Computed values

DFT (r2SCAN) predicts that neutral Li in an interstitial position in cubic SrNaAs (F-43m, cubic) (24-atom supercell, referenced to the pure elements) has a formation enthalpy of 1.00 eV. DFT (LDA) gives a neutral Sr-site vacancy in orthorhombic Fe3Sr2O3S2 (Pbam, orthorhombic) (40-atom simulation cell) a near-Fermi-level density of states (DOS, window half-width ≈ 0.4 eV) of 0.671 states/eV per atom, a spin polarization P close to the Fermi level of -33.87 %, a M_tot per cell of 41.98 μ_B and a maximum spin magnetic moment on a single atom of 3.180 μ_B. HSEsol gives a slab model of the (110) surface of Au5Y4La (thickness ≈ 10 Å, Ni substituted for the outermost Au) a work function of 2.93 eV. DFT (r2SCAN) predicts that N on the O site (next to 2 Al and 1 As) in orthorhombic aluminium arsenate (Cmmm, orthorhombic) (substituted fraction x = 1/32) has a lattice parameter a of 6.007 Å, a unit cell dimension b of 6.336 Å, a c of 2.835 Å, an average of the 3 shortest interatomic distances from the doping site of 1.876 Å and a relative variation of the volume per atom of 0.479 %. DFT (r2SCAN) predicts that the cubic AlCuCoIr (110) surface (F-43m, cubic) (d_slab = 8.2 Å) has a surface energy γ of 1.90 J/m^2. DFT-PBEsol gives C on the Sn site (site 1 of 2) in rhombohedral Si2GeSn (R3m, rhombohedral) (substituted fraction x = 1/8) a near-Fermi-level density of states (DOS, window half-width ≈ 0.4 eV) of 0.112 states/eV per atom. hybrid DFT (HSE06) gives the orthorhombic Pd5RuGeSi2 (110) surface (Amm2, orthorhombic) (d_slab = 5.2 Å) a near-Fermi-level density of states (DOS, window half-width ≈ 0.2 eV) of 0.301 states/eV per atom. PET-OMat-S (machine-learned potential) predicts that rhombohedral Hg2NaRbBr6 (R-3, rhombohedral) has a softest optical mode frequency at q = 0 (negative if unstable) of 26.78 1/cm. DFT (r2SCAN) predicts that the tetragonal LaSrSi4 (100) surface (I-4m2, tetragonal) (d_slab = 4.4 Å) has a surface energy γ of 1.04 J/m^2. MACE-MPA-0 (machine-learned potential) predicts that TiTeSe4O12 (P-1) has a shear modulus (VRH average) of 18.65 GPa, a VRH Young's modulus of 47.58 GPa, a highest zone-center phonon frequency of the computed cell of 818.9 1/cm, a Voigt-Reuss-Hill Poisson ratio ν_VRH of 0.275, a polycrystalline P-wave velocity of 3.926 km s⁻¹ and an isotropic aggregate VS of 2.186 km s⁻¹. r2SCAN+rVV10 predicts that a neutral F-site vacancy in trigonal RhLi2O2F (P-3m1, trigonal) (54-atom simulation cell) has a calculated maximum gap around the Fermi energy of 1.731 eV and a calculated occupied-unoccupied gap of 0.000 eV. DFT (r2SCAN) gives the (11-20) surface of NbMoRuC (P-6m2) (6.0 Å film) a near-Fermi-level density of states (DOS, window half-width ≈ 0.2 eV) of 0.703 states/eV per atom. hybrid DFT (HSE06) gives Ta6AuSb (P-4m2) a near-Fermi-level density of states (DOS, window half-width ≈ 0.4 eV) of 0.707 states/eV per atom. DFT (r2SCAN) gives cubic Pd12W (Im-3, cubic) a near-Fermi-level density of states (DOS, window half-width ≈ 0.4 eV) of 1.092 states/eV per atom. SG4 predicts that the (110) surface of Ti4VGa5 (P4/mmm) (7.7 Å film) has a work function of 4.00 eV. PBEsol+SOC predicts that the (110) surface of Pd2NiAu (P4/mmm) (3.9 Å film) (remark: doubtful: it includes the strain energy of another functional's geometry) has a surface energy γ of 1.82 J/m^2. hybrid DFT (HSE06) predicts that BaMn2PAs (I4mm) has a calculated VBM–CBM gap of 0.00 eV. PET-MAD-S 1.6 (machine-learned potential) gives a neutral Co-site vacancy in orthorhombic Al3Co (Cmcm, orthorhombic) (aluminum-rich, 24 atoms/cell) a formation enthalpy of 0.58 eV. DFT-PBEsol predicts that tetragonal Na4Rb2Cs2Se3S (I4mm, tetragonal) has a mixing enthalpy with respect to P4mm CsRbNa2S2 and P4mm CsRbNa2Se2 of 3.469 meV atom⁻¹ and a direction-averaged hole mass mh (harmonic mean) of 1.112 mₑ. DFT-PBEsol gives trigonal Ni3Co5Ru2 (P3m1, trigonal) a formation enthalpy of 0.10 eV per atom. DFT-PBEsol predicts that the (100) surface of InAl4Sb5 (I-4m2) (8.8 Å film) has a surface energy γ of 0.58 J/m^2. hybrid DFT (HSE06) predicts that RbPtO6I (P312) has a calculated minimum direct band gap of 3.961 eV. hybrid DFT (HSE06) predicts that L12 PtFe3 (remark: doubtful: it includes the strain energy of another functional's geometry) has a formation enthalpy of -0.27 eV per atom. DFT (r2SCAN) gives a neutral Sc-site vacancy in monoclinic Sc2C3N6 (C2/m, monoclinic) (33-atom simulation cell) a mean radial shift ⟨Δr⟩ of the defect's first neighbours (negative if inward) of 0.212 Å and a maximum change in position of a host atom of 0.350 Å. DFT-PBEsol gives the rhombohedral Cu2NiCo4 (11-20) surface (R3m, rhombohedral) (d_slab = 4.9 Å) a work function of 4.54 eV. DFT (r2SCAN) predicts that Pd on the Pt site (10-fold site) in Fe2P-type Pt2Ge (x_Pd = 8.33%) (remark: doubtful) has a near-Fermi-level density of states (DOS, window half-width ≈ 0.4 eV) of 0.262 states/eV per atom. DFT (r2SCAN) gives Mg2NbRh4In (P4/mmm) a lattice parameter a of 4.379 Å and a c of 6.423 Å. MGGAC predicts that Ru substituting for Ti in LiNbO3-type MgTiO3 (R3c) (1 in 8) has a calculated occupied-unoccupied gap of 0.000 eV. DFT-PBEsol predicts that the (10-10) surface of FePt2 (P-62m) (12.7 Å film) has a calculated VBM–CBM gap of 0.00 eV. DFT (r2SCAN) predicts that the monoclinic V5TaC4 (100) surface (C2/m, monoclinic) (d_slab = 12.3 Å) has a near-Fermi-level density of states (DOS, window half-width ≈ 0.2 eV) of 0.801 states/eV per atom. DFT-PBEsol predicts that As on the O site (site 1 of 4) in orthorhombic VTaO5 (Pnma, orthorhombic) (substituted fraction x = 1/20) (remark: doubtful) has a M_tot per cell of 0.500 μ_B and a maximum spin magnetic moment on a single atom of 0.202 μ_B. DFT-PBEsol predicts that a neutral Cd-site vacancy (site 1 of 3) in rhombohedral HgCd5Te6 (R3, rhombohedral) (24-atom simulation cell) (remark: doubtful) has a M_tot per cell of 0.297 μ_B and a maximum spin magnetic moment on a single atom of 0.044 μ_B.